Calculated properties

EAM (force field) gives the (0001) facet of MoPt₃Pd₃ (space group P6₃/m) (6.7-Å-thick slab) a surface energy per unit area of 1.85 J m-2.
MS-B86bl predicts that the (110) facet of Zr₃Fe (space group P4/mmm) (9.0-Å-thick slab) (remark: doubtful: it includes the strain energy of another functional's geometry) has a surface energy per unit area of 1.60 J m-2.
SevenNet-0 (machine-learned potential) predicts that the (110) surface of CaLaPdAu (space group F-43m) (7.6 Å film) has a surface energy per unit area of 0.49 J m-2.
SevenNet-l3i5 (machine-learned potential) gives the (100) facet of TaNO (space group I4₁md) (7.8-Å-thick slab) a surface energy per unit area of 0.84 J m-2.
PBEsol gives the (10-10) surface of Au2Ag7 (space group P-62m) (6.9 Å film) a surface energy per unit area of 1.03 J m-2.
r2SCAN gives the (110) facet of Al₂CS (space group I4̄2d) (8.9-Å-thick slab) a surface energy per unit area of 1.65 J m-2.
r2SCAN predicts that the (100) facet of CaRh₂GaGe (space group I4mm) (4.2-Å-thick slab) has a surface energy per unit area of 1.52 J m-2.
HSE12 gives the (11-20) surface of K4ZnSb2 (space group R-3m) (11.9 Å film) (remark: doubtful: it includes the strain energy of another functional's geometry) a surface energy per unit area of 0.25 J m-2.
r2SCAN+SOC predicts that the (100) facet of AuAg (space group Pmma) (11.9-Å-thick slab) has a surface energy per unit area of 0.90 J m-2.
r2SCAN+D3(BJ) predicts that the (100) surface of V5Sn (space group Cmmm) (6.5 Å film) has a surface energy per unit area of 2.85 J m-2.
optB88-vdW gives the (110) facet of LaYNiCu (space group F4̄3m) (9.8-Å-thick slab) (remark: doubtful: it includes the strain energy of another functional's geometry) a surface energy per unit area of 1.08 J m-2.
r2SCAN+rVV10 gives the (100) surface of Pb5Se2Te3 (space group Immm) (8.9 Å film) (remark: doubtful: the cells may differ in a second way, such as a distortion that only some of them made, so their differences needn't come from the stated change) a surface energy per unit area of 0.42 J m-2.
MS1 predicts that the (101) facet of Hf₂AgZn₂ (space group P4/mbm) (10.2-Å-thick slab) (remark: doubtful: it includes the strain energy of another functional's geometry) has a surface energy per unit area of 1.92 J m-2.
PBEsol gives the (112̄0) facet of SrAg₂Zn (space group R3̄m) (9.1-Å-thick slab) a surface energy per unit area of 0.82 J m-2.
PET-OMat-S (machine-learned potential) gives the (001) facet of KNaZnO₂ (space group C2/c) (6.7-Å-thick slab) a surface energy per unit area of 0.42 J m-2.
PBEsol predicts that the (100) facet of Rb₂NiH₄ (space group I4/mmm) (14.6-Å-thick slab) has a surface energy per unit area of 0.23 J m-2.
PBEsol predicts that the (100) surface of Cs2PbCl2Br2 (space group I4/mmm) (8.4 Å film) has a surface energy per unit area of 0.13 J m-2.
LDA gives the (101̄0) facet of La₃BiSe₂ (space group P3̄m1) (11.4-Å-thick slab) (remark: doubtful: it includes the strain energy of another functional's geometry) a surface energy per unit area of 1.10 J m-2.
PBEsol predicts that the (112̄0) facet of ordered Mg₀.₂₅Hg₀.₇₅S₀.₇₅Se₀.₂₅ (space group R3m) (10.4-Å-thick slab) has a surface energy per unit area of 0.30 J m-2.
r2SCAN predicts that the (100) surface of Pd8CuIn2 (space group C2/m) (20.0 Å film) has a surface energy per unit area of 1.44 J m-2.
HSE03 gives the (112̄0) facet of RuNiCu₂ (space group R3m) (6.4-Å-thick slab) (remark: doubtful: it includes the strain energy of another functional's geometry) a surface energy per unit area of 1.59 J m-2.
r2SCAN predicts that the (100) facet of ordered Mg₀.₂Zn₀.₈S₀.₈Se₀.₂ (space group Imm2) (7.7-Å-thick slab) has a surface energy per unit area of 0.53 J m-2.
SevenNet-l3i5 (machine-learned potential) predicts that the (110) facet of IrCuAl₂ (space group Cmme) (4.3-Å-thick slab) has a surface energy per unit area of 1.37 J m-2.
HSEsol gives the (110) facet of PtGe₂ (space group Pnnm) (4.2-Å-thick slab) (remark: doubtful: it includes the strain energy of another functional's geometry) a surface energy per unit area of 1.19 J m-2.
r2SCAN gives the (100) surface of CaTiN2 (space group Pmmn) (5.4 Å film) a surface energy per unit area of 1.45 J m-2.
HSE06 predicts that the (112̄0) facet of Mn₄AlC₂As (space group P6̄m2) (7.3-Å-thick slab) (remark: doubtful: it includes the strain energy of another functional's geometry) has a surface energy per unit area of 1.41 J m-2.
MACE-MPA-0 (machine-learned potential) predicts that the (010) facet of FeCr₂S₄ (space group C2/m) (7.8-Å-thick slab) has a surface energy per unit area of 0.49 J m-2.
HSE06 predicts that the (110) surface of Au4Cu (space group I4/mmm) (8.1 Å film) (remark: doubtful: it includes the strain energy of another functional's geometry) has a surface energy per unit area of 1.04 J m-2. In experiments on Cu0.2Au0.8 (alloy), the mean surface energy is 1.14 J/m² (1123 K).
MS1 gives the (110) facet of ordered MgS₀.₅Te₀.₅ (space group I4̄2d) (10.7-Å-thick slab) a surface energy per unit area of 0.47 J m-2.
PBEsol gives the (100) surface of YB (space group Cmcm) (5.3 Å film) a surface energy per unit area of 1.79 J m-2.
HISS predicts that the (001) facet of Sr₈Ca (space group I4/mmm) (11.8-Å-thick slab) (remark: doubtful: it includes the strain energy of another functional's geometry) has a surface energy per unit area of 0.35 J m-2.
r2SCAN gives the (100) facet of CaIr₂GaSi (space group P4/nmm) (8.2-Å-thick slab) a surface energy per unit area of 1.60 J m-2.